Calculated properties

HSE06 on r²SCAN geometries predicts that an O atom (of a hydroxyl; neighbours Zn at 1.98 Å (which has 4 O), Zn at 2.10 Å (3 O), In at 2.44 Å (5 O); H at 0.976 Å; 0.98 Å from the defect) at two interstitial H from a split H2 (charge 0; as one H on metal and a hydroxyl; the metals nearest to either H are In at 1.7 Å, Zn at 2.4 Å, Zn at 2.4 Å, In at 2.8 Å and Zn at 3.4 Å) in low-density a-InGaZnO4 (ρ = 4.75 g/cm³) (remark: such values missed their lab check; a learned potential made the glass; the structure isn't a minimum in HSE06) has a quadrupole coupling C_Q of ¹⁷O of -5.76 MHz and a field-gradient asymmetry η of 0.36. DFT (r2SCAN) gives an O atom (bonded to 3 Ga; 2.92 Å from the defect) at interstitial H (charge -1; as a hydroxyl; nearest metals Zn at 2.4 Å, Ga at 2.5 Å, Ga at 2.6 Å, Zn at 2.6 Å and Ga at 2.9 Å) in a-Ga-Zn-O (cation ratio Ga:Zn = 1:1) (remark: such values missed their lab check; a learned potential made the glass; metals trap two of the electrons) a quadrupole coupling C_Q of ¹⁷O of 5.37 MHz and a field-gradient asymmetry η of 0.48. LAK on r²SCAN geometries gives an O atom (bonded to 1 In, 2 Ga and 1 Zn at 1.98 to 2.15 Å) in amorphous InGaZnO_x (In/Ga/Zn molar ratio 3/2/1) (pristine, quenched model 6) (remark: such values missed their lab check; a learned potential made the glass) a quadrupole coupling C_Q of ¹⁷O of 1.94 MHz. DFT (r2SCAN) predicts that an O atom (bonded to 4 In; 3.12 Å from the defect) at interstitial H (charge +1; as a hydroxyl; nearest metals In at 2.5 Å, In at 2.6 Å, In at 2.7 Å, In at 2.8 Å and In at 3.0 Å) in amorphous In2O3 (remark: such values missed their lab check; a learned potential made the glass) has a quadrupole coupling C_Q of ¹⁷O of 1.87 MHz and a field-gradient asymmetry η of 0.76. HSE06 on r²SCAN geometries gives an O atom (bonded to 3 Ga; 3.41 Å from the defect) at interstitial H (charge -1; as H on metal; nearest metals Ga at 1.5 Å, Zn at 2.1 Å, Ga at 2.5 Å, Ga at 2.8 Å and Ga at 2.9 Å) in a-Ga-Zn-O (cation ratio Ga:Zn = 5:1) (remark: such values missed their lab check; a learned potential made the glass; usually not the lowest form at this charge) a quadrupole coupling C_Q of ¹⁷O of 3.68 MHz. DFT (r2SCAN) predicts that an O atom (bonded to 1 Ga and 2 Zn; 3.16 Å from the defect) at an O vacancy holding one H (charge -1; as H on metal; the missing O was bonded to 2 Ga and 1 Zn; nearest metals Ga at 1.6 Å, Zn at 1.7 Å, Ga at 1.9 Å, Ga at 2.9 Å and Zn at 3.4 Å) in amorphous InGaZnO_x (In/Ga/Zn molar ratio 1/3/2) (remark: such values missed their lab check; a learned potential made the glass; it may ionize in a larger cell; metals trap two of the electrons, and in HSE06 such forms are almost never as stable as charge +1; the sign means little, as η is near 1) has a quadrupole coupling C_Q of ¹⁷O of 4.21 MHz and a field-gradient asymmetry η of 0.98. r²SCAN with semicore states predicts that an O atom (bonded to 2 In and 2 Zn at 1.92 to 2.27 Å) in amorphous InGaZnO_x (In/Ga/Zn molar ratio 1/1/4) (pristine, quenched model 5) (remark: such values missed their lab check; a learned potential made the glass; the sign means little, as η is near 1) has a quadrupole coupling C_Q of ¹⁷O of 2.89 MHz. LAK on r²SCAN geometries predicts that an O atom (bonded to 1 In and 2 Zn at 1.90 to 2.11 Å) in amorphous InGaZnO_x (In/Ga/Zn molar ratio 2/1/3) (pristine, quenched model 4) (remark: such values missed their lab check; a learned potential made the glass) has a quadrupole coupling C_Q of ¹⁷O of 3.20 MHz. LAK on r²SCAN geometries gives an O atom (bonded to 1 In and 2 Zn at 1.84 to 2.13 Å) in amorphous In-Ga-Zn oxide (In:Ga:Zn = 1:3:6) (defect-free, quenched sample 8) (remark: such values missed their lab check; a learned potential made the glass) a quadrupole coupling C_Q of ¹⁷O of 5.41 MHz. HSE06 on r²SCAN geometries gives an O atom (of a hydroxyl; neighbours Zn at 2.01 Å (which has 4 O), Ga at 2.01 Å (5 O); H at 0.966 Å; 0.97 Å from the defect) at interstitial H (charge +1; as a hydroxyl; nearest metals Ga at 2.4 Å, Ga at 2.4 Å, Zn at 2.4 Å, Ga at 2.8 Å and Zn at 3.1 Å) in amorphous InGaZnO_x (In/Ga/Zn molar ratio 1/4/1) (remark: such values missed their lab check; a learned potential made the glass) a quadrupole coupling C_Q of ¹⁷O of -6.08 MHz and a field-gradient asymmetry η of 0.85. LAK on r²SCAN geometries gives an O atom (bonded to 2 Ga and 2 Zn; 3.05 Å from the defect) at an O vacancy (charge 0; the missing O was bonded to 3 In and 1 Zn; nearest metals Zn at 1.7 Å, In at 2.0 Å, In at 2.2 Å, In at 2.8 Å and Zn at 3.0 Å) in amorphous InGaZnO_x (In/Ga/Zn molar ratio 5/1/3) (remark: such values missed their lab check; a learned potential made the glass; it may ionize in a larger cell) a quadrupole coupling C_Q of ¹⁷O of 1.73 MHz. DFT (r2SCAN) predicts that an O atom (bonded to 4 In; 3.36 Å from the defect) at an O vacancy (charge +2; the missing O was bonded to 3 In; nearest metals In at 2.3 Å, In at 2.4 Å, In at 2.4 Å, In at 3.2 Å and In at 3.5 Å) in a-In-Zn-O (cation ratio In:Zn = 5:1) (remark: such values missed their lab check; a learned potential made the glass) has a quadrupole coupling C_Q of ¹⁷O of 1.88 MHz and a field-gradient asymmetry η of 0.33. DFT (r2SCAN) predicts that an O atom (bonded to 3 In and 1 Zn; 2.83 Å from the defect) at an O vacancy holding one H (charge +1; as H on metal; the missing O was bonded to 3 In and 1 Ga; nearest metals Ga at 1.8 Å, In at 2.2 Å, In at 2.5 Å, In at 2.8 Å and In at 3.6 Å) in amorphous InGaZnO_x (In/Ga/Zn molar ratio 10/1/1) (remark: such values missed their lab check; a learned potential made the glass; the structure isn't a minimum in HSE06) has a quadrupole coupling C_Q of ¹⁷O of 3.56 MHz and a field-gradient asymmetry η of 0.65. HSE06 on r²SCAN geometries gives an O atom (bonded to 3 Ga; 3.14 Å from the defect) at an O vacancy holding one H (charge -1; as H on metal; the missing O was bonded to 2 In and 2 Ga; nearest metals In at 1.8 Å, Ga at 2.0 Å, In at 2.1 Å, Ga at 2.5 Å and Ga at 3.7 Å) in a-In-Ga-O (cation ratio In:Ga = 1:2) (remark: such values missed their lab check; a learned potential made the glass; metals trap two of the electrons, and in HSE06 such forms are almost never as stable as charge +1) a quadrupole coupling C_Q of ¹⁷O of 6.61 MHz. LAK on r²SCAN geometries predicts that an O atom (bonded to 1 Ga and 3 Zn at 1.84 to 2.15 Å) in a-Ga-Zn-O (cation ratio Ga:Zn = 1:5) (pristine, quenched model 4) (remark: such values missed their lab check; a learned potential made the glass) has a quadrupole coupling C_Q of ¹⁷O of -2.56 MHz. HSE06 on r²SCAN geometries predicts that an O atom (bonded to 2 Ga and 1 Zn; 3.58 Å from the defect) at interstitial H (charge +1; as a hydroxyl; nearest metals Ga at 2.3 Å, Zn at 2.6 Å, Zn at 2.6 Å, Ga at 3.0 Å and Zn at 3.3 Å) in a-Ga-Zn-O (cation ratio Ga:Zn = 2:1) (remark: such values missed their lab check; a learned potential made the glass) has a quadrupole coupling C_Q of ¹⁷O of 4.30 MHz. DFT (r2SCAN) predicts that an O atom (bonded to 3 Zn; 2.83 Å from the defect) at interstitial H (charge -1; as a hydroxyl; nearest metals Zn at 2.4 Å, Zn at 2.4 Å, In at 2.6 Å, Zn at 2.7 Å and In at 2.9 Å) in a-In-Zn-O (cation ratio In:Zn = 1:5) (remark: such values missed their lab check; a learned potential made the glass; it may ionize in a larger cell; metals trap two of the electrons, and in HSE06 such forms are almost never as stable as charge +1) has a quadrupole coupling C_Q of ¹⁷O of 4.08 MHz and a field-gradient asymmetry η of 0.52. HSE06 on r²SCAN geometries predicts that an O atom (bonded to 2 In and 2 Zn; 3.91 Å from the defect) at an O vacancy holding two H (charge +2; as one H on metal and a hydroxyl; the missing O was bonded to 4 In; nearest metals In at 2.1 Å, In at 2.3 Å, In at 2.3 Å, In at 2.7 Å and Zn at 3.7 Å) in a-In-Zn-O (cation ratio In:Zn = 2:1) (remark: such values missed their lab check; a learned potential made the glass) has a quadrupole coupling C_Q of ¹⁷O of 2.52 MHz. DFT (r2SCAN) gives an O atom (bonded to 3 In and 1 Ga; 3.08 Å from the defect) at interstitial H (charge -1; as H on metal; nearest metals Ga at 1.6 Å, Ga at 1.9 Å, Ga at 2.6 Å, Ga at 2.9 Å and Ga at 3.0 Å) in a-In-Ga-O (cation ratio In:Ga = 1:5) (remark: such values missed their lab check; a learned potential made the glass; usually not the lowest form at this charge) a quadrupole coupling C_Q of ¹⁷O of -2.94 MHz and a field-gradient asymmetry η of 0.43. LAK on r²SCAN geometries predicts that an O atom (bonded to 1 In and 2 Ga at 1.81 to 2.16 Å) in amorphous InGaZnO_x (In/Ga/Zn molar ratio 2/3/1) (pristine, quenched model 4) (remark: such values missed their lab check; a learned potential made the glass) has a quadrupole coupling C_Q of ¹⁷O of 3.90 MHz. HSE06 on r²SCAN geometries predicts that an O atom (bonded to 3 Ga; 3.91 Å from the defect) at an O vacancy holding one H (charge +1; as H on metal; the missing O was bonded to 3 Ga; nearest metals Ga at 1.7 Å, Ga at 1.9 Å, Ga at 2.3 Å, Ga at 3.0 Å and Ga at 3.7 Å) in amorphous Ga2O3 (remark: such values missed their lab check; a learned potential made the glass) has a quadrupole coupling C_Q of ¹⁷O of 4.90 MHz. r²SCAN with semicore states predicts that an O atom (bonded to 2 In and 1 Ga at 1.87 to 2.08 Å) in amorphous InGaZnO_x (In/Ga/Zn molar ratio 3/1/1) (pristine, quenched model 6) (remark: such values missed their lab check; a learned potential made the glass) has a quadrupole coupling C_Q of ¹⁷O of 3.70 MHz. HSE06 on r²SCAN geometries gives an O atom (bonded to 1 Ga and 2 Zn; 1.94 Å from the defect) at interstitial H (charge -1; as a hydroxyl; nearest metals Ga at 2.3 Å, Ga at 2.3 Å, Zn at 2.8 Å, Zn at 3.0 Å and In at 3.0 Å) in amorphous InGaZnO_x (In/Ga/Zn molar ratio 1/2/1) (remark: such values missed their lab check; a learned potential made the glass; metals trap two of the electrons, and in HSE06 such forms are almost never as stable as charge +1; includes a lasting rearrangement of the glass) a quadrupole coupling C_Q of ¹⁷O of 5.38 MHz. r²SCAN with semicore states predicts that an O atom (bonded to 3 In at 2.01 to 2.22 Å) in amorphous In-Ga oxide (In:Ga = 1:1) (defect-free, quenched sample 7) (remark: such values missed their lab check; a learned potential made the glass) has a quadrupole coupling C_Q of ¹⁷O of 4.17 MHz.